According to PBE, MgCd2ZnSe4 (space group I-4) has a B0 of 48 GPa. At the MACE-MPA-0 (machine-learned potential) level, TaNb2CN2 (space group C2/m) shows a B0 of 332 GPa. According to PBEsol, LiCaP (space group P-62m) has a B0 of 53 GPa. At the PET-OMat-S (machine-learned potential) level, MnFeNi6 (space group P4/mmm) shows a B0 of 170 GPa.